Relaxed structures from a DFT study of these cases:
- an O vacancy with added H near the interface of amorphous La2O3 on amorphous SiO2
- an O vacancy near the interface of amorphous La2O3 on amorphous SiO2

They can include metastable forms and reference structures, such as a clean host or a free molecule. Learned potentials proposed many of the starting structures, and made any amorphous part.

A periodic cell (HLa36O123Si35, net moment 1 μB), relaxed in r2SCAN:
195
Lattice="11 0 0 0 11 0 0 0 26.0342" pbc="T T T"
Si 1.376 3.899 0.049
O 4.588 5.757 0.017
La 4.907 10.44 0.082
O 5.741 8.085 0.278
O 0.943 8.201 0.361
La 1.351 0.876 0.472
O 7.424 10.831 0.584
O 9.986 0.444 0.802
La 8.732 2.989 0.762
O 2.743 3.349 0.809
O 0.131 3.315 0.903
La 10.338 6.427 0.889
O 3.018 10.45 1.099
La 2.826 7.026 1.372
O 6.104 3.254 1.512
O 8.787 4.974 2.17
O 5.385 10.552 2.439
La 7.265 8.976 2.455
O 0.928 6.088 2.569
O 9.526 8.284 2.552
La 6.451 5.324 2.739
O 8.602 2.041 2.836
O 1.314 0.956 2.92
O 4.099 5.714 2.915
La 10.064 0.041 3.27
La 2.688 3.815 3.299
La 6.351 1.541 3.395
O 2.742 8.289 3.374
La 3.125 10.609 3.494
O 6.397 7.488 4.008
O 4.063 2.216 4.095
La 9.597 3.899 4.228
La 0.212 7.572 4.184
O 7.937 10.26 4.357
O 6.939 4.06 4.507
O 0.971 3.651 4.857
La 4.027 7.133 4.943
O 0.386 9.852 4.854
O 10.109 1.63 5.015
O 3.558 4.912 5.574
O 10.015 5.812 5.602
O 6.343 1.441 5.731
La 1.232 1.491 5.778
O 3.01 10.701 6.004
La 5.301 3.466 6.131
O 1.823 7.343 6.052
La 7.416 8.541 6.052
La 8.464 0.991 6.455
La 1.435 5.12 6.731
O 5.261 8.177 6.854
La 1.304 9.402 7.047
O 8.78 3.149 7.474
O 7.365 10.287 7.625
O 10.632 0.181 7.687
O 1.517 2.789 7.705
La 8.824 5.642 7.735
O 8.948 7.962 7.734
La 4.846 10.535 7.712
O 6.267 4.98 8.02
O 5.001 2.023 8.269
O 10.927 5.253 8.578
O 2.801 9.789 8.66
O 2.904 5.41 8.837
La 4.817 6.815 9.016
La 10.57 2.818 9.128
La 9.317 9.824 9.136
La 7.024 2.997 9.152
La 3.175 2.974 9.361
O 5.192 9.166 9.811
O 8.846 1.347 9.919
O 8.611 4.533 10.072
La 1.152 6.082 10.432
O 0.153 8.584 10.511
O 1.131 3.662 10.718
O 2.64 1.211 10.872
La 2.761 9.78 10.895
O 6.125 6.576 11.073
O 3.164 7.293 11.123
O 8.492 9.809 11.369
O 6.573 2.668 11.476
O 4.105 3.864 11.547
La 6.359 8.838 11.677
La 8.528 1.188 12.134
La 8.002 5.317 12.071
Si 5.378 3.277 12.375
La 1.998 2.571 12.545
O 10.653 6.251 12.631
La 10.235 8.748 12.641
O 4.636 10.345 12.649
La 4.193 6.14 12.809
O 0.013 1.481 13.044
O 1.458 9.72 13.067
O 8.816 3.37 13.238
O 5.941 4.51 13.239
O 1.922 5.039 13.23
Si 5.435 0.546 13.312
O 4.713 2.024 13.263
O 8.169 7.557 13.349
Si 0.543 5.625 13.838
O 5.669 7.665 13.893
O 9.413 10.737 13.957
Si 10.521 0.795 14.444
H 3.053 0.207 14.474
Si 1.952 10.223 14.507
Si 7.12 7.713 14.587
Si 9.416 3.502 14.722
O 10.703 4.516 14.697
O 6.085 0.408 14.79
O 0.929 6.853 14.906
O 0.738 0.046 15.253
O 9.891 2.054 15.311
O 2.496 8.927 15.345
O 3.498 6.382 15.433
O 7.349 9.134 15.353
O 8.232 4.09 15.681
O 7.413 6.591 15.728
Si 2.201 7.396 15.744
Si 6.717 10.474 15.954
O 5.617 4.778 16.205
Si 7.219 5.136 16.377
Si 4.21 5.442 16.611
O 7.841 0.295 16.781
O 5.467 10.146 16.929
O 3.086 4.329 16.972
O 2.062 7.38 17.363
O 0.975 2.875 17.748
O 4.448 6.434 17.87
O 7.59 5.141 17.97
Si 8.304 1.117 18.082
O 9.912 1.307 18.154
O 7.58 2.563 18.176
Si 2.379 3.534 18.192
Si 3.299 7.448 18.427
Si 5.194 9.858 18.484
O 3.424 2.381 18.62
O 3.899 8.917 18.605
Si 10.761 2.538 18.775
O 9.761 3.814 18.92
Si 8.137 3.919 18.881
O 6.534 9.156 19.108
O 4.861 0.242 19.262
O 7.877 0.362 19.437
O 1.962 4.513 19.424
Si 3.784 1.316 19.781
O 2.806 6.936 19.852
Si 7.612 9.915 20.059
O 0.381 2.171 20.237
O 2.448 0.54 20.261
O 9.052 9.194 20.273
O 7.607 4.038 20.404
Si 2.503 5.525 20.561
O 4.414 2.183 21.001
Si 1.121 0.997 21.087
O 3.867 4.844 21.095
O 0.333 8.188 21.241
O 0.07 10.785 21.172
Si 10.27 9.401 21.348
O 6.83 10.124 21.449
O 1.494 5.912 21.78
Si 4.406 3.544 21.871
Si 7.458 3.802 21.988
Si 1.342 7.467 22.289
O 2.869 8.075 22.276
O 5.885 3.859 22.398
O 1.656 1.523 22.523
O 8.016 2.344 22.465
O 8.17 4.991 22.801
O 9.559 9.422 22.789
Si 6.304 10.084 22.939
O 4.753 9.68 23.14
O 3.495 3.336 23.195
Si 3.877 8.35 23.491
O 6.376 0.552 23.615
Si 2.465 2.178 23.77
O 4.921 7.175 23.84
O 0.827 7.761 23.79
O 7.178 9.026 23.79
Si 7.578 1.642 23.873
O 9.006 7.123 24.012
Si 8.765 8.7 23.97
Si 8.338 5.658 24.265
O 8.816 0.827 24.548
O 1.358 2.966 24.678
O 3.387 1.323 24.786
O 0.983 10.339 24.75
O 7.034 2.721 24.909
O 3.05 8.645 24.868
O 6.898 5.936 25
Si 1.342 8.824 24.975
O 9.256 4.877 25.286
Si 5.559 6.814 25.318
O 9.2 9.297 25.406
La 4.889 3.481 25.679
O 1.398 5.474 25.89
Si 8.855 10.832 25.88

A periodic cell (HLa36O123Si35, charge +1), relaxed in r2SCAN:
195
Lattice="11 0 0 0 11 0 0 0 26.0342" pbc="T T T"
O 4.565 5.824 0.033
La 4.894 10.495 0.007
Si 1.365 3.887 0.056
O 5.729 8.149 0.257
O 0.919 8.194 0.283
La 1.323 0.85 0.466
O 7.404 10.842 0.544
La 8.697 2.995 0.75
O 9.961 0.439 0.833
O 2.733 3.356 0.829
O 0.111 3.283 0.892
La 10.314 6.451 0.857
O 3.013 10.426 1.085
La 2.778 7.095 1.371
O 6.051 3.32 1.534
O 8.758 5.009 2.162
O 5.382 10.628 2.419
La 7.216 9.043 2.456
O 0.863 6.14 2.577
O 9.508 8.389 2.618
La 6.425 5.381 2.753
O 8.557 2.059 2.861
O 4.068 5.798 2.943
O 1.252 0.862 2.968
La 10.008 0.046 3.291
La 2.706 3.902 3.283
La 6.286 1.624 3.398
O 2.612 8.324 3.418
La 3.168 10.622 3.455
O 6.343 7.541 4.025
O 3.918 2.199 4.122
La 9.617 3.944 4.173
La 0.167 7.611 4.225
O 7.857 10.302 4.393
O 6.881 4.084 4.524
O 0.976 3.717 4.822
La 3.939 7.185 4.988
O 10.116 1.711 5.06
O 0.162 9.864 5.061
La 1.289 1.552 5.65
O 3.529 4.967 5.64
O 6.226 1.461 5.746
O 9.963 5.767 5.686
O 2.974 10.611 5.972
La 7.353 8.502 6.059
La 5.298 3.521 6.21
O 1.732 7.395 6.184
La 8.371 0.99 6.372
La 1.362 5.114 6.772
O 5.211 8.154 6.871
La 1.228 9.501 7.113
O 7.301 10.319 7.633
O 1.468 2.716 7.69
O 8.579 3.006 7.678
La 4.774 10.552 7.695
La 8.755 5.551 7.837
O 10.418 0.255 7.936
O 8.7 7.876 7.89
O 6.238 4.932 8.085
O 4.958 2.018 8.338
O 10.859 5.101 8.669
O 2.682 10.259 8.739
O 2.869 5.266 8.868
La 4.866 6.712 9.031
La 10.438 2.56 9.146
La 9.056 9.856 9.16
La 3.082 2.924 9.347
La 6.945 2.897 9.377
O 5.099 9.014 9.779
O 8.607 1.366 10.21
O 8.44 4.516 10.216
La 1.137 5.954 10.461
O 0.401 8.368 10.536
O 1.111 3.375 10.738
La 2.705 9.466 10.828
O 3.196 7.143 11.085
O 6.117 6.536 11.173
O 3.123 1.121 11.284
O 8.519 9.745 11.457
O 5.784 1.833 11.636
O 4.055 3.906 11.564
La 6.364 8.801 11.725
Si 4.436 0.889 12.203
La 8.083 5.358 12.211
O 4.706 10.356 12.366
Si 5.133 3.148 12.502
La 8.344 0.961 12.562
La 10.317 8.684 12.646
La 1.777 2.718 12.744
O 10.586 6.187 12.708
La 4.29 6.116 12.792
O 0.002 1.316 12.983
O 1.567 9.629 13.048
O 6.089 4.228 13.125
O 1.922 5.115 13.112
O 8.853 3.275 13.225
O 8.202 7.631 13.331
O 4.239 2.06 13.417
Si 0.56 5.587 13.854
O 5.736 7.648 13.912
O 9.672 10.479 14.104
O 6.867 0.363 14.322
H 3.371 10.924 14.411
Si 10.695 0.658 14.453
Si 2.15 10.123 14.467
O 10.889 4.276 14.57
Si 7.196 7.736 14.62
Si 9.503 3.37 14.693
O 0.938 6.714 14.992
O 1.05 0.124 15.188
O 9.977 1.915 15.254
O 2.522 8.787 15.322
O 3.558 6.28 15.357
O 7.421 9.055 15.506
O 7.55 6.485 15.598
O 8.406 4.04 15.684
Si 6.974 10.611 15.727
Si 2.263 7.27 15.756
O 5.738 4.708 16.075
Si 7.333 5.077 16.328
Si 4.333 5.362 16.528
O 5.599 10.51 16.657
O 8.049 0.3 16.768
O 3.212 4.252 16.881
O 2.206 7.251 17.37
O 1.01 2.985 17.728
O 4.627 6.368 17.755
O 7.651 5.141 17.923
Si 8.408 1.141 18.077
O 7.672 2.589 18.14
Si 2.443 3.595 18.149
O 10.014 1.358 18.198
O 4.1 8.932 18.197
Si 5.31 10.007 18.163
Si 3.534 7.445 18.317
O 3.419 2.427 18.66
Si 10.839 2.612 18.795
O 6.64 9.3 18.821
Si 8.194 3.94 18.874
O 9.816 3.866 18.962
O 4.856 0.258 19.103
O 2.084 4.709 19.275
O 7.937 0.445 19.461
Si 3.813 1.298 19.741
O 3.177 7.025 19.819
Si 7.623 9.948 19.939
O 2.488 0.513 20.25
O 0.52 2.261 20.234
O 9.064 9.231 20.203
O 7.625 4.076 20.384
Si 2.673 5.627 20.467
O 4.471 2.119 20.987
Si 1.17 1.019 21.065
O 3.921 4.788 21.051
O 0.391 8.282 21.142
O 0.047 10.867 21.122
Si 10.283 9.456 21.27
O 6.747 9.991 21.3
O 1.618 6.037 21.636
Si 4.445 3.493 21.839
Si 7.487 3.856 21.971
Si 1.404 7.565 22.185
O 2.913 8.209 22.22
O 5.916 3.825 22.385
O 1.694 1.494 22.526
O 8.122 2.448 22.494
O 9.598 9.411 22.729
O 8.134 5.088 22.78
Si 6.349 10.078 22.833
O 3.532 3.309 23.174
O 4.8 9.738 23.179
O 6.493 0.564 23.444
Si 3.898 8.413 23.464
O 0.864 7.799 23.693
O 7.218 9.026 23.699
Si 7.617 1.68 23.841
Si 2.49 2.169 23.764
O 4.908 7.21 23.826
Si 8.799 8.72 23.924
O 9.042 7.145 24.074
Si 8.318 5.697 24.265
O 8.85 0.903 24.575
O 1.389 2.968 24.677
O 0.971 10.363 24.734
O 3.407 1.325 24.803
O 3.047 8.691 24.834
O 6.977 2.681 24.913
Si 1.34 8.84 24.908
O 6.878 5.977 25.006
O 9.209 4.869 25.281
Si 5.54 6.867 25.312
O 9.211 9.346 25.356
La 4.871 3.544 25.655
O 1.367 5.468 25.924
Si 8.849 10.858 25.865

A periodic cell (HLa36O123Si35, charge -1), relaxed in r2SCAN:
195
Lattice="11 0 0 0 11 0 0 0 26.0342" pbc="T T T"
Si 1.371 3.888 0.038
La 4.904 10.454 0.084
O 5.73 8.111 0.246
O 0.986 8.194 0.319
La 1.332 0.867 0.47
O 7.412 10.816 0.576
O 9.982 0.398 0.821
La 8.723 2.997 0.764
O 2.73 3.339 0.814
O 0.122 3.27 0.862
La 10.328 6.461 0.892
O 3.015 10.472 1.107
La 2.821 7.004 1.402
O 6.091 3.258 1.515
O 8.785 4.972 2.168
O 5.378 10.543 2.438
O 9.51 8.267 2.532
La 7.235 8.967 2.47
O 0.904 6.106 2.567
O 8.606 2.042 2.823
La 6.452 5.315 2.766
O 1.277 0.915 2.921
O 4.087 5.676 2.925
La 10.041 0.026 3.299
La 2.701 3.756 3.342
La 6.351 1.525 3.422
O 2.769 8.28 3.393
La 3.118 10.626 3.511
O 4.027 2.083 4.024
O 6.374 7.461 4.014
La 9.593 3.883 4.23
La 0.172 7.551 4.216
O 7.9 10.246 4.34
O 6.949 4.065 4.532
O 0.954 3.612 4.867
O 0.321 9.806 4.899
La 3.999 7.087 4.975
O 10.057 1.617 5.055
O 3.546 4.835 5.586
O 9.98 5.774 5.627
O 6.349 1.458 5.729
La 1.178 1.451 5.855
O 1.78 7.299 6.037
La 7.401 8.511 6.075
O 2.927 10.714 6.106
La 5.36 3.491 6.233
La 8.444 0.977 6.53
La 1.377 5.083 6.756
O 5.253 8.164 6.848
La 1.271 9.328 7.126
O 8.706 3.07 7.61
O 7.304 10.265 7.626
O 1.437 2.769 7.747
O 10.59 0.097 7.754
La 8.743 5.567 7.81
O 8.832 7.896 7.801
La 4.836 10.492 7.752
O 6.237 4.905 8.067
O 4.996 1.981 8.284
O 10.866 5.204 8.606
O 2.895 9.373 8.655
O 2.87 5.45 8.811
La 4.748 6.917 9.111
La 9.232 9.769 9.227
La 10.533 2.784 9.279
La 6.978 2.902 9.328
La 3.162 3.019 9.344
O 5.266 9.217 9.891
O 8.792 1.33 10.077
O 8.532 4.501 10.157
La 1.13 6.118 10.415
O 0.012 8.501 10.439
O 2.574 1.188 10.726
O 1.162 3.701 10.716
La 2.881 9.819 10.91
O 3.192 7.252 11.142
O 6.077 6.584 11.18
O 4.128 3.741 11.532
O 8.474 9.811 11.491
O 6.454 2.318 11.61
La 6.332 8.904 11.873
La 7.969 5.331 12.151
La 8.43 1.088 12.333
La 2.003 2.518 12.523
Si 5.3 3.061 12.462
O 10.726 6.233 12.6
O 4.682 10.403 12.604
La 10.304 8.721 12.666
La 4.255 6.048 12.803
O 10.928 1.485 12.852
O 1.506 9.675 12.939
O 5.937 4.341 13.225
O 8.815 3.379 13.262
O 1.96 4.964 13.276
O 4.467 1.969 13.377
O 8.236 7.536 13.363
Si 0.597 5.625 13.831
Si 4.535 0.367 13.97
O 5.762 7.596 14.006
O 9.641 10.66 14.063
Si 2.274 10.341 14.228
Si 10.712 0.824 14.339
O 6.326 0.105 14.364
Si 7.239 7.666 14.646
Si 9.471 3.499 14.721
O 10.687 4.595 14.717
O 0.998 6.903 14.833
O 1.125 0.316 14.986
O 10.069 2.068 15.226
O 2.597 8.994 15.198
H 4.382 0.722 15.427
O 3.549 6.413 15.369
O 7.54 9.041 15.46
Si 2.279 7.487 15.639
O 7.592 6.489 15.71
O 8.283 3.97 15.75
Si 6.858 10.472 15.766
O 5.669 4.799 16.167
Si 7.282 5.072 16.382
Si 4.259 5.48 16.547
O 7.917 0.431 16.562
O 5.65 10.194 16.837
O 3.139 4.367 16.919
O 2.126 7.463 17.264
O 1.004 2.941 17.69
O 4.501 6.478 17.799
Si 8.36 1.13 17.936
O 7.601 5.116 17.986
O 9.965 1.342 18.054
Si 2.419 3.577 18.128
O 7.61 2.548 18.174
Si 3.356 7.51 18.331
Si 5.273 9.906 18.366
O 3.958 8.984 18.46
O 3.437 2.409 18.572
Si 10.805 2.558 18.714
O 9.79 3.814 18.918
Si 8.166 3.896 18.885
O 6.529 9.143 19.102
O 4.913 0.285 19.154
O 7.95 0.284 19.239
O 2.016 4.566 19.359
Si 3.831 1.335 19.71
O 2.877 6.991 19.768
Si 7.643 9.918 19.992
O 2.512 0.544 20.225
O 0.441 2.165 20.164
O 9.068 9.183 20.266
O 7.64 4.016 20.408
Si 2.572 5.579 20.484
O 4.457 2.206 20.935
Si 1.171 0.999 21.031
O 3.918 4.873 21.043
O 0.11 10.791 21.107
O 0.36 8.2 21.202
Si 10.301 9.415 21.315
O 6.901 10.259 21.387
O 1.557 5.948 21.705
Si 4.426 3.558 21.821
Si 7.474 3.799 21.991
Si 1.384 7.489 22.239
O 2.902 8.111 22.218
O 5.898 3.861 22.382
O 1.672 1.522 22.483
O 8.034 2.347 22.482
O 8.181 4.993 22.797
O 9.624 9.449 22.773
Si 6.347 10.115 22.866
O 4.798 9.692 23.029
O 3.498 3.341 23.132
Si 3.91 8.39 23.433
O 6.397 0.548 23.616
Si 2.478 2.186 23.733
O 0.88 7.766 23.747
O 7.215 9.022 23.678
O 4.926 7.199 23.81
Si 7.583 1.649 23.887
Si 8.794 8.711 23.921
O 9.04 7.133 23.962
Si 8.349 5.683 24.251
O 8.823 0.847 24.575
O 1.379 2.979 24.648
O 0.976 10.344 24.733
O 3.4 1.337 24.754
O 3.085 8.718 24.804
O 7.019 2.726 24.913
Si 1.375 8.835 24.938
O 6.911 5.986 24.973
O 9.25 4.904 25.289
Si 5.555 6.837 25.292
O 9.184 9.294 25.374
La 4.872 3.485 25.694
O 1.385 5.464 25.901
Si 8.848 10.82 25.885
O 4.59 5.774 26.024

A periodic cell (HLa36O123Si35, charge +1), relaxed in r2SCAN:
195
Lattice="11 0 0 0 11 0 0 0 26.0342" pbc="T T T"
Si 1.35 3.888 0.035
O 4.537 5.769 -0.001
La 4.898 10.445 0.049
O 5.708 8.092 0.267
O 0.935 8.209 0.338
La 1.329 0.862 0.452
O 7.399 10.829 0.557
La 8.702 2.979 0.748
O 9.958 0.447 0.792
O 2.718 3.34 0.799
O 0.105 3.287 0.88
La 10.322 6.443 0.866
O 3.011 10.44 1.077
La 2.807 7.05 1.365
O 6.073 3.276 1.528
O 8.775 4.987 2.156
O 5.381 10.573 2.427
La 7.25 8.994 2.459
O 0.902 6.105 2.558
O 9.519 8.321 2.562
O 8.584 2.047 2.838
La 6.462 5.329 2.77
O 1.287 0.926 2.919
O 4.109 5.754 2.916
La 10.042 0.056 3.268
La 2.731 3.85 3.277
La 6.327 1.558 3.413
O 2.711 8.301 3.381
La 3.141 10.618 3.46
O 6.415 7.493 4.021
O 4.016 2.197 4.084
La 9.642 3.931 4.168
La 0.205 7.591 4.177
O 7.921 10.276 4.37
O 6.952 4.04 4.541
O 1.001 3.699 4.817
La 4.031 7.16 4.945
O 0.31 9.862 4.905
O 10.125 1.684 5.028
O 3.594 4.94 5.601
O 9.981 5.808 5.618
La 1.278 1.535 5.697
O 6.272 1.404 5.762
O 2.999 10.719 5.981
O 1.805 7.373 6.067
La 7.479 8.526 6.06
La 5.34 3.493 6.194
La 8.443 1.02 6.43
La 1.43 5.138 6.719
O 5.32 8.183 6.83
La 1.296 9.446 7.036
O 8.702 3.079 7.639
O 7.418 10.309 7.626
La 4.9 10.56 7.638
O 1.534 2.784 7.668
O 10.575 0.228 7.804
La 8.795 5.606 7.776
O 8.917 7.935 7.855
O 6.248 4.951 8.083
O 5.04 2.014 8.319
O 10.902 5.21 8.573
O 2.89 9.716 8.598
O 2.902 5.43 8.822
La 4.842 6.846 8.991
La 10.593 2.734 9.12
La 9.292 9.863 9.194
La 3.186 2.985 9.325
La 7.007 2.972 9.334
O 5.299 9.136 9.765
O 8.876 1.396 10.12
O 8.529 4.583 10.178
La 1.171 6.114 10.369
O 0.254 8.729 10.576
O 1.151 3.744 10.689
O 2.55 1.23 10.825
La 2.759 9.788 10.805
O 3.207 7.286 11.089
O 6.122 6.579 11.152
O 4.175 3.757 11.533
O 8.543 9.877 11.523
O 6.497 2.307 11.685
La 6.374 8.888 11.672
La 8.029 5.377 12.159
La 8.571 1.177 12.296
O 4.725 10.483 12.412
La 1.962 2.657 12.48
Si 5.343 3.106 12.479
O 10.739 6.362 12.635
La 4.289 6.096 12.72
La 10.348 8.824 12.711
O 0.014 1.444 12.909
O 1.99 5.094 13.245
O 1.728 9.668 13.156
O 8.963 3.45 13.274
O 5.967 4.375 13.257
O 4.46 2.016 13.428
O 8.213 7.626 13.379
Si 4.567 0.392 13.71
Si 0.641 5.747 13.825
O 5.681 7.724 13.907
Si 2.407 10.471 14.339
O 9.784 10.68 14.251
Si 10.804 0.892 14.431
Si 7.142 7.749 14.594
O 5.912 0.254 14.661
Si 9.567 3.607 14.751
O 10.773 4.729 14.763
O 1.12 7.063 14.812
O 1.312 0.467 15.048
O 10.189 2.181 15.265
O 2.898 9.048 15.419
O 7.349 9.155 15.412
O 3.625 6.378 15.457
O 8.344 4.096 15.729
O 7.423 6.576 15.69
Si 2.375 7.404 15.736
Si 6.574 10.457 15.917
H 3.694 9.296 15.956
O 5.687 4.736 16.262
Si 7.291 5.137 16.391
Si 4.281 5.399 16.656
O 7.564 0.396 16.783
O 5.268 10.02 16.835
O 3.097 4.342 16.987
O 2.156 7.477 17.324
O 0.962 2.847 17.691
O 4.478 6.409 17.912
O 9.822 1.327 18.011
O 7.659 5.196 17.98
Si 8.204 1.166 18.058
O 7.521 2.623 18.204
Si 2.355 3.507 18.173
Si 3.329 7.413 18.477
Si 5.186 9.843 18.463
O 3.408 2.357 18.582
Si 10.732 2.491 18.7
O 3.932 8.874 18.712
O 9.771 3.787 18.905
Si 8.155 3.955 18.898
O 6.595 9.208 18.964
O 4.874 0.255 19.175
O 7.886 0.396 19.434
O 1.912 4.451 19.422
Si 3.791 1.309 19.751
O 2.722 6.874 19.829
Si 7.633 9.922 20.008
O 0.352 2.06 20.14
O 2.475 0.51 20.242
O 9.069 9.203 20.219
O 7.635 4.094 20.415
Si 2.452 5.463 20.564
O 4.436 2.171 20.96
Si 1.128 0.955 21.051
O 3.841 4.811 21.059
O 0.305 8.123 21.22
O 0.113 10.719 21.169
Si 10.27 9.36 21.326
O 6.791 10.038 21.371
Si 4.405 3.525 21.847
O 1.464 5.86 21.79
Si 7.457 3.825 21.991
O 2.851 8.027 22.249
Si 1.32 7.426 22.281
O 5.877 3.868 22.368
O 1.641 1.539 22.472
O 8.018 2.367 22.458
O 9.531 9.388 22.75
O 8.147 5.014 22.814
Si 6.29 10.059 22.878
O 4.735 9.662 23.077
O 3.494 3.312 23.167
O 6.377 0.54 23.518
Si 3.862 8.338 23.456
Si 2.447 2.167 23.743
Si 7.557 1.634 23.844
O 4.912 7.173 23.824
O 0.807 7.751 23.774
O 7.16 9.022 23.758
O 8.986 7.122 24.049
Si 8.745 8.696 23.956
Si 8.308 5.66 24.285
O 8.796 0.829 24.528
O 1.349 2.964 24.654
O 0.959 10.34 24.721
O 3.36 1.303 24.759
O 3.033 8.654 24.827
O 6.981 2.683 24.896
Si 1.328 8.826 24.947
O 6.865 5.926 25.018
O 9.226 4.865 25.296
Si 5.526 6.817 25.313
O 9.188 9.307 25.381
La 4.864 3.494 25.682
O 1.366 5.465 25.89
Si 8.834 10.836 25.86

A periodic cell (HLa36O123Si35, charge +1), relaxed in r2SCAN:
195
Lattice="11 0 0 0 11 0 0 0 26.0342" pbc="T T T"
O 4.569 5.824 0.03
La 4.909 10.498 0.014
Si 1.368 3.891 0.056
O 0.921 8.2 0.292
O 5.728 8.153 0.258
La 1.332 0.856 0.464
O 7.411 10.838 0.548
O 9.967 0.441 0.835
La 8.704 2.997 0.764
O 2.735 3.356 0.83
O 0.115 3.283 0.889
La 10.32 6.453 0.88
O 3.025 10.43 1.084
La 2.786 7.102 1.371
O 6.047 3.319 1.545
O 8.768 5 2.18
O 5.39 10.635 2.43
La 7.227 9.051 2.474
O 0.875 6.141 2.59
O 9.522 8.385 2.632
La 6.429 5.385 2.762
O 8.553 2.052 2.872
O 4.075 5.804 2.939
O 1.259 0.861 2.953
La 10.027 0.043 3.289
La 2.709 3.914 3.282
La 6.287 1.635 3.418
O 2.617 8.329 3.418
La 3.171 10.622 3.453
O 6.349 7.545 4.031
O 3.895 2.199 4.151
La 9.617 3.941 4.199
La 0.177 7.607 4.246
O 7.874 10.301 4.405
O 6.862 4.073 4.522
O 0.987 3.719 4.829
O 10.144 1.7 5.043
La 3.949 7.204 4.988
O 0.209 9.868 5.063
La 1.312 1.557 5.646
O 3.54 4.989 5.635
O 9.973 5.783 5.673
O 6.234 1.463 5.774
O 3.023 10.576 5.975
La 7.352 8.501 6.081
La 5.283 3.524 6.224
O 1.754 7.405 6.223
La 8.396 0.982 6.362
La 1.392 5.104 6.782
O 5.211 8.146 6.878
La 1.263 9.536 7.113
O 8.669 3.023 7.615
O 7.311 10.329 7.649
O 1.497 2.712 7.685
La 4.787 10.577 7.699
La 8.764 5.549 7.836
O 10.458 0.245 7.873
O 8.697 7.876 7.893
O 6.256 4.93 8.047
O 4.935 2.02 8.355
O 10.885 5.114 8.655
O 2.67 10.483 8.785
O 2.9 5.156 8.874
La 4.837 6.663 8.988
La 10.46 2.546 9.106
La 9.109 9.863 9.15
La 6.977 2.86 9.34
La 3.07 2.854 9.398
O 4.997 8.997 9.758
O 8.686 1.306 10.121
O 8.459 4.515 10.19
La 1.097 5.952 10.455
O 0.353 8.414 10.48
O 1.084 3.396 10.767
La 2.678 9.441 10.765
O 3.137 7.102 11.008
O 6.06 6.481 11.12
O 8.457 9.745 11.429
O 6.29 2.263 11.608
O 3.958 3.695 11.671
La 6.334 8.752 11.665
O 2.834 0.911 11.804
La 7.972 5.283 12.191
O 4.711 10.236 12.439
La 8.271 1.012 12.484
Si 5.228 3.078 12.504
La 10.217 8.69 12.607
O 10.542 6.234 12.716
Si 3.993 0.557 12.847
La 1.682 2.822 12.792
La 4.248 6.058 12.768
O 10.926 1.335 12.939
O 1.53 9.496 13.041
O 1.882 5.202 13.123
O 5.902 4.34 13.233
O 8.843 3.3 13.26
O 8.142 7.598 13.287
O 4.499 1.941 13.517
Si 0.522 5.673 13.869
O 5.689 7.63 13.882
O 9.688 10.463 14.139
O 6.883 0.355 14.325
H 3.298 10.979 14.251
Si 10.656 0.695 14.411
Si 2.026 10.06 14.425
O 10.867 4.354 14.6
Si 7.147 7.715 14.588
Si 9.499 3.408 14.719
O 0.939 6.819 14.986
O 1.088 0.194 15.101
O 10.023 1.957 15.264
O 3.552 6.322 15.366
O 2.578 8.872 15.353
O 7.401 9.03 15.479
O 7.515 6.473 15.578
O 8.395 4.039 15.721
Si 6.989 10.594 15.719
Si 2.278 7.323 15.76
O 5.718 4.707 16.129
Si 7.314 5.082 16.344
Si 4.318 5.386 16.539
O 5.603 10.502 16.645
O 8.056 0.281 16.775
O 3.177 4.289 16.874
O 2.198 7.32 17.369
O 1.007 2.99 17.731
O 4.602 6.394 17.767
O 7.647 5.155 17.938
Si 8.409 1.143 18.076
O 7.674 2.592 18.135
O 10.016 1.362 18.195
Si 2.433 3.617 18.15
O 4.099 8.961 18.22
Si 5.318 10.027 18.164
Si 3.522 7.479 18.332
O 3.426 2.458 18.649
Si 10.835 2.616 18.798
O 6.643 9.318 18.826
Si 8.19 3.944 18.876
O 9.813 3.871 18.962
O 4.867 0.292 19.084
O 2.073 4.725 19.28
O 7.942 0.458 19.466
Si 3.822 1.326 19.73
O 3.15 7.047 19.825
Si 7.627 9.962 19.946
O 2.497 0.537 20.236
O 0.516 2.267 20.236
O 9.067 9.242 20.208
O 7.625 4.071 20.388
Si 2.665 5.64 20.473
O 4.478 2.144 20.978
O 3.922 4.808 21.046
Si 1.179 1.027 21.062
O 0.064 10.867 21.116
O 0.387 8.281 21.15
Si 10.287 9.463 21.274
O 6.749 10.007 21.306
O 1.614 6.04 21.648
Si 4.447 3.513 21.837
Si 7.489 3.857 21.977
Si 1.399 7.569 22.196
O 2.909 8.213 22.228
O 5.917 3.843 22.389
O 1.704 1.499 22.522
O 8.114 2.443 22.497
O 9.6 9.429 22.732
O 8.148 5.08 22.788
Si 6.348 10.084 22.84
O 3.531 3.322 23.167
O 4.799 9.741 23.18
O 6.487 0.568 23.46
Si 3.897 8.417 23.469
O 0.86 7.803 23.703
O 7.221 9.032 23.701
Si 2.496 2.179 23.761
O 4.909 7.214 23.827
Si 7.617 1.682 23.85
Si 8.803 8.726 23.924
O 9.046 7.15 24.058
Si 8.325 5.703 24.269
O 8.851 0.902 24.577
O 1.394 2.976 24.674
O 0.975 10.366 24.735
O 3.414 1.337 24.799
O 3.048 8.691 24.84
O 6.984 2.687 24.922
Si 1.341 8.844 24.916
O 6.883 5.987 25.003
O 9.211 4.883 25.297
Si 5.543 6.871 25.312
O 9.217 9.345 25.358
La 4.875 3.545 25.662
O 1.372 5.473 25.932
Si 8.855 10.858 25.868
